DFT results

monoclinic Al1 As1 In5 Sb5 [No. 8], neutral In antisite on the Sb site (site 4 of 5), 36-atom cell, chemical potentials of the pure elements
functional: HSE06
remark: doubtful: it includes the strain energy of another functional's geometry
E$_{form}$: 2.14 eV

hexagonal Al1 Ca3 Na3 P4 [No. 186], neutral P antisite on the Al site, 44-atom cell, chemical potentials of the pure elements
functional: r2SCAN
E$_{form}$: 2.80 eV

monoclinic ordered InP$_{0.5}$Sb$_{0.5}$ [No. 6], neutral native Sb interstitial, 24-atom cell, chemical potentials of the pure elements
functional: LDA
remark: doubtful: it includes the strain energy of another functional's geometry
E$_{form}$: 2.21 eV

In2GaAlSb4 [Pm], neutral Sb vacancy (site 5 of 8), 32-atom cell, from the pure elements
functional: r2SCAN
E$_{form}$: 2.32 eV

trigonal Al8 Ca1 Mg3 [No. 156], neutral Al vacancy defect (site 4 of 4), 36-atom cell, chemical potentials of the pure elements
functional: HSE06
remark: doubtful: it includes the strain energy of another functional's geometry
E$_{form}$: 0.53 eV

tetragonal Ge3 Mg4 Sn1 Sr2 [No. 115], neutral Mg vacancy defect (site 3 of 3), 30-atom cell, chemical potentials of the pure elements
functional: r²SCAN+SOC
E$_{form}$: 0.61 eV

rhombohedral Se1 Si3 Te4 Y8 [No. 166], neutral Y vacancy defect (next to 3 Si and 3 Te), 32-atom cell, chemical potentials of the pure elements
functional: PBEsol
E$_{form}$: 4.44 eV

Ga3Al4N7 [C2/m], neutral Ga vacancy (site 2 of 2), 42-atom cell, from the pure elements
functional: r2SCAN
E$_{form}$: 5.16 eV

Ba3Hf2ZrO9 [P-3m1], neutral Ba vacancy (site 2 of 2), 45-atom cell, from the pure elements
functional: r2SCAN
E$_{form}$: 9.51 eV

orthorhombic As1 Be1 Ge1 P1 [No. 24], neutral Be antisite on the As site, 64-atom cell, chemical potentials of the pure elements
functional: SOGGA
remark: doubtful: it includes the strain energy of another functional's geometry
E$_{form}$: 2.98 eV

Nb5Ru3 [P4/mmm], neutral Ru vacancy (site 2 of 2), 32-atom cell, Ru-rich
functional: r2SCAN
E$_{form}$: 1.66 eV

orthorhombic Bi1 La4 N1 P2 [No. 63], neutral P vacancy defect, 32-atom cell, chemical potentials of the pure elements
functional: HSE06
remark: doubtful: it includes the strain energy of another functional's geometry
E$_{form}$: 3.64 eV

tetragonal Hf2 Mg2 Ti1 [No. 139], neutral interstitial H, 25-atom cell, chemical potentials of the pure elements
functional: r2SCAN
E$_{form}$: -0.71 eV

monoclinic Co1 Mo1 Rh1 Ru1 [No. 6], neutral Ru vacancy defect (next to 2 Co, 4 Mo, 4 Rh and 2 Ru), 32-atom cell, chemical potentials of the pure elements
functional: PBEsol
remark: doubtful: the cells may be in different spin or electronic states, so their differences needn't come from the stated change
E$_{form}$: 2.59 eV

triclinic Na4 O4 Ti1 [No. 2], neutral native O interstitial, 36-atom cell, chemical potentials of the pure elements
functional: r²SCAN+rVV10
remark: doubtful: it includes the strain energy of another functional's geometry
E$_{form}$: 0.09 eV

Mg2LaPt2 [P4/mmm], neutral Pt-on-La antisite, 30-atom cell, from the pure elements
functional: HSE06
remark: doubtful: it includes the strain energy of another functional's geometry
E$_{form}$: 2.59 eV

orthorhombic Al6 Cu5 Ni1 [No. 65], neutral Al vacancy defect (next to 6 Al, 6 Cu and 2 Ni), 36-atom cell, chemical potentials of the pure elements
functional: HSE06
remark: doubtful: it includes the strain energy of another functional's geometry
E$_{form}$: 0.52 eV

InGa5AlSb7 [Cm], neutral Ga vacancy (site 3 of 5), 28-atom cell, from the pure elements
functional: r2SCAN
remark: doubtful
E$_{form}$: 2.42 eV

rhombohedral Cd1 S3 Te1 Zn3 [No. 160], neutral Cd antisite on the Zn site, 32-atom cell, chemical potentials of the pure elements
functional: SevenNet-l3i5 (machine-learned potential)
E$_{form}$: 0.24 eV

hexagonal Ba2 In5 Sn1 Sr3 [No. 187], neutral Sn antisite on the In site (10-fold site), 33-atom cell, chemical potentials of the pure elements
functional: N12
remark: doubtful: it includes the strain energy of another functional's geometry
E$_{form}$: -0.39 eV

orthorhombic Cs1 H3 Na2 [No. 71], neutral H vacancy defect (4-fold site), 30-atom cell, chemical potentials of the pure elements
functional: r²SCAN+D4
E$_{form}$: 1.15 eV

Mo2CoAl9 [P1], neutral Al vacancy (site 2 of 5), 36-atom cell, from the pure elements
functional: LDA
remark: doubtful: it includes the strain energy of another functional's geometry
E$_{form}$: 2.02 eV

cubic ordered Mg$_{0.25}$Zn$_{0.75}$Se [No. 215], neutral Se vacancy defect, 32-atom cell, chemical potentials of the pure elements
functional: r²SCAN+rVV10
E$_{form}$: 3.99 eV

orthorhombic Co2 Ni1 Rb2 S4 [No. 69], neutral Co vacancy defect, 36-atom cell, chemical potentials of the pure elements
functional: r²SCAN+rVV10
E$_{form}$: 1.27 eV